DFT results

Task: estimate the transition-state theory on rev-vdW-DF2//r²SCAN+rVV10 result for the reaction Ru(tmm)(CO)3 → Ru(tmm)(CO)2* + CO (Ru(tmm)(CO)3 = tricarbonyl(trimethylenemethane)ruthenium) at a full inhibitor layer of hexafluoroacetylacetone (enol) (bound by Hhfac + NH2* → C5HO2F6* + NH3; 1.7 per nm²) on amorphous Si3N4 surface with 4.3 NH2 nm⁻² and 4.3 NH nm⁻² (10 Pa gas pressure, 1.16 nm² cell) (remark: not checked against measurements; an unconfirmed saddle; its edge-sharing tetrahedra may be unusually reactive; one patch of a glass that a learned potential made; the slab has a lower form; with estimated vibrations).
Answer: base-10 logarithm of the unimolecular rate constant from the adsorbed state in s⁻¹ at 250 °C -11.3

Q: What does r²SCAN+rVV10 give for the tetragonal (P42/nmc) phase of Hf0.5Zr0.5O2 doped with Ca on 3.12% of cation sites, with 1.56% of the O sites vacant for charge compensation (polar-phase (111) in-plane lattice, ε∥ = +2%, this phase in its lowest-energy epitaxial orientation, single quasirandom Zr16Hf15CaO63 supercell) (remark: the tetragonal cell is distorted, and is tetragonal only on average)?
A: The effective coordination number of O is 3.3 and the mean bond distance of O to its bonded neighbours is 2.140 angstrom.

Task: estimate the LAK + Boltzmann transport with a constant mean free path result for orthorhombic InHg10Ba3 (Immm) (crystal structure from r²SCAN, cell edges a, b, c in order of increasing length) (remark: not checked against measurements).
Answer: three-axis-averaged transverse orbital Δρ/ρ(0) at Bℓ = 100 T nm (ℓ the mean free path) 6.0 %, three-axis-averaged transverse orbital Δρ/ρ(0) at Bℓ = 1000 T nm (ℓ the mean free path) 130 %, longitudinal orbital MR (three-axis average, field × mean free path = 100 T nm) 3.3 % and longitudinal orbital MR (three-axis average, field × mean free path = 1000 T nm) 40 %

Q: What does transition-state theory on r²SCAN+rVV10 give for one CH4 molecule in phosphosilicate glass (P/Si molar ratio 0.125, simulated as Si32P4O74) (at the migration bottleneck of one glass model, inside a ring with 7 Si, 2 P and 9 O members, centred 1.8 Å from the nearest atom before gas insertion, tightest contact 2.02 Å from guest H to host O) (remark: not checked against measurements; the glass is a bond-switching model; uncertain by an order of magnitude or more; a real film may be far more permeable)?
A: The cell-specific log10 permeability (mol/(m s Pa), dilute gas, T = 25 °C) is -45.3, the cell-specific log10 permeability (mol/(m s Pa), dilute gas, T = 200 °C) is -34.3, the cell-specific log10 permeability (mol/(m s Pa), dilute gas, T = 400 °C) is -28.6 and the cell-specific log10 permeability (mol/(m s Pa), dilute gas, T = 900 °C) is -22.8.

Q: What does LC-ωPBE-D3(BJ)/SMD//B3LYP-D4 give for Si–N bond cleavage by F⁻ in the silicon nitride cluster model Si(OH)3-NHSiH3 in aqueous solution (no further explicit waters, etchant at 1 mol/L, associative path) (remark: this method missed its lab check; the change with temperature is unreliable; with so few waters the separated reactants lie too high, so the etchant seems too reactive; ωB97M-V's Si-N barriers are far below those from measured etch rates)?
A: The base-10 logarithm of the per-bond Eyring rate in s⁻¹ at 80 °C and an etchant concentration of 1 mol L⁻¹ is 0.2.

Task: estimate the HSE06 result for interstitial hydrogen near the SiO2/Si(111) heterointerface (0.1 Å deep in the amorphous SiO2 measured from interface #2, number of Si bonds 2 for charge +1 e and 1 for charge -1 e) (remark: one site in one model; a metastable level; this method missed its lab check; includes rebonding).
Answer: defect level for the vertical transition from charge 0 to +1, measured from the silicon valence band edge 0.12 eV, reorganization energy in the final charge state, q = 0 → +1 0.82 eV and configuration coordinate displacement ΔQ for the +1/0 transition 4.9 amu^½ Å

Task: estimate the transition-state theory on HSE06-D3(BJ)//r²SCAN+rVV10 result for the reaction O-H* + Hf(NMe2)4 → O-Hf(NMe2)3* + HNMe2 (Hf(NMe2)4 = tetrakis(dimethylamido)hafnium) at a full inhibitor layer of butanethiol (bound by BuSH + OH* → C4H9S* + H2O; 3.3 per nm²) on amorphous HfO2 film surface with an areal OH density of 6.7/nm² (10 Pa gas pressure, 1.19 nm² cell) (remark: not checked against measurements; no saddle was found; one patch of a glass that a learned potential made; the products lie above the transition state; with estimated vibrations).
Answer: common logarithm of the net per-site reaction rate in s⁻¹ at 150 °C, competition from other reactions ignored -2.4, common logarithm of the net per-site reaction rate in s⁻¹ at 250 °C, competition from other reactions ignored -3.4 and common logarithm of the net per-site reaction rate in s⁻¹ at 350 °C, competition from other reactions ignored -4.0

Q: What does scalar-relativistic ωB97M-V give for the potassium–vanadium neutral-atom pair in isolation (lowest state found, referenced to the free atoms) (remark: not checked against measurements)?
A: The interatomic potential energy U(r) at r = 1.8 Å is 3.324 eV, the interatomic potential energy U(r) at r = 2 Å is 1.595 eV, the interatomic potential energy U(r) at r = 2.2 Å is 0.632 eV, the interatomic potential energy U(r) at r = 2.4 Å is -0.039 eV and the interatomic potential energy U(r) at r = 2.6 Å is -0.453 eV.